Simulation summary

formula & symmetry & case & theory & remark & result & measured \\
\hline
orthorhombic Ti3B3N & #63 & - & r2SCAN meta-GGA & - & bulk modulus B 249 GPa & - \\
monoclinic LiSr2ReN4 & #11 & - & r2SCAN meta-GGA & - & formation energy from the elements -1.02 eV/atom & - \\
boron oxide-I & - & - & HSE06 hybrid DFT & - & computed electronic band gap 8.46 eV & band gap = 9.0 eV (α, hexagonal) \\
hexagonal ZnTi4N3 & #194 & dilute solid solution of tin & r2SCAN meta-GGA & - & E_sol(Sn) -1.09 eV; heat of solution of tin at its solubility limit -0.86 eV; volume change per Sn solute atom 3.4 Å3 & - \\
orthorhombic MgNi2O3(O2) & #63 & - & r2SCAN meta-GGA & - & modulus of rigidity (G) 34 GPa; Young's modulus 90 GPa & - \\
tetragonal Ru3Si & #123 & - & DFT (PBEsol) & - & modulus of rigidity (G) 184 GPa; Young's modulus 460 GPa & - \\
monoclinic Ag2VO2(PO4) (silver vanadium phosphorus oxide) & #12 & (201) facet & band alignment (HSE06, as a correction to r2SCAN) & the crystal distorts in a learned potential & HSE06 conduction band offset relative to cubic SiC 0.15 eV; valence-band discontinuity ΔEv seen by holes from cubic SiC (HSE06 hybrid functional) 1.08 eV; minimum band offset relative to cubic SiC at the most stable surface (HSE06) 0.15 eV & - \\
tetragonal TlLa4Te3(001) slab & #139 & - & r2SCAN meta-GGA & - & adsorption energy of intact H2 (r²SCAN) -0.17 eV & - \\
monoclinic U2Au3Ga & #15 & - & r2SCAN meta-GGA & - & formation energy from the elements -0.50 eV/atom & - \\
sillenite Bi12GeO20 & - & - & HSE06 with spin-orbit coupling where it matters, at 300 K & - & electron density-of-states effective mass (HSE06) 1.68 mₑ & - \\
monoclinic AgCd8Sb15(120) slab & #5 & - & r2SCAN+rVV10 & - & γ_surf 0.47 J/m2 & - \\
orthorhombic ErPt2Si & #62 & - & r2SCAN meta-GGA & - & modulus of rigidity (G) 60 GPa; Young's modulus 162 GPa & - \\
trigonal Ag8GaAl7O16 & #164 & - & HSE06 hybrid DFT & - & net spin moment 0.00 μ_B/atom & - \\
SrTh2As3 & Immm & (010) surface & r2SCAN+rVV10 & - & WF 2.89 eV & - \\
tetragonal Zn2SiS4 & #82 & - & r2SCAN meta-GGA & no self-trapped carrier was found & self-trapping energy for holes 0.00 eV & - \\
orthorhombic Sr2Ni9Zn & #65 & - & r2SCAN meta-GGA & - & theoretical density 7.38 g/cm³; energy relative to competing phases 44 meV atom⁻¹; E_coh 3.93 eV/atom; density of states at the Fermi energy 0.82 per eV per atom & - \\